Calculated properties

With RPBE//r²SCAN+rVV10, we obtain for the reaction Hf* + 4 F* + HNMe2(g) → Hf vacancy + HfF3(NMe2)(g) + HF(g) at a top Hf atom (originally bonded to 6 F; already out on the surface, 6.3 Å from its lattice site) on fluorinated (-111) facet of m-HfO2 carrying 18.3 F per square nanometre (restructured surface, 1.31 nm² supercell) (remark: r2SCAN+rVV10 missed its lab check on which materials etch; the surface has many rebuilt forms, and lower ones may exist; the surface is metastable, as it has a lower form) a net reaction energy per atom removed of 2.08 eV.